hydroxylated α-Al2O3 (0001) facet with bridge-bonded OH at a surface concentration of 15.3/nm², Al atom (in C4H10AlO; bonded to O and C, and to 3 O of the surface) of the adsorbed product of the step O-H* + AlMe2(OiPr) → O-AlMe(OiPr)* + CH4, coverage 0.73 per nm² by PBEsol ΔSCF on r2SCAN+rVV10 geometries (remark: its lab check passed, but had no case like this; the product may have lower forms) => Al 2p3/2 CLS relative to the substrate component 0.09 eV